According to r2SCAN+rVV10, Cu2SnTe3 (Cc) has a theoretical density of 6.16 g cm⁻³, a signed distance to the hull of all other phases (positive above) of 18 meV/atom and a cohesive energy (E_coh) of 3.36 eV/atom. As measured, Cu2SnTe3 (phase not stated) has a density of 6.23 g/cm³ (directly measured, not X-ray).